First-principles data

| crystal | functional | Si-I distance in the transition state (breaking bond) [Å] | magnitude of the transition state's imaginary frequency (rigid slab) [cm-1] | net Bader charge on the adsorbate in the transition state [e] | zero-point correction to the forward barrier [eV] |
|---|---|---|---|---|---|
| the reaction SiFI2* → SiFI* + I* on Si-terminated HfSi(210) (axes b < c < a) | rev-vdW-DF2 | 3.38 | 63 | -0.82 | -0.01 |